First-principles data

Si vacancy with 2 N in place of 2 C beside it near the interface of SiO2 on the polar faces of 4H-SiC, d = 3.2 Å into 4H-SiC, interface 1: SiO₂/Si-face 4H-SiC(0001)
functional: HSE06
remark: one site in one model; shallow levels aren't counted; a broken-symmetry spin state
stable charge with the Fermi level at the VBM of 4H-SiC: 0.00 e
stable charge with the Fermi level at the CBM of 4H-SiC: -2 e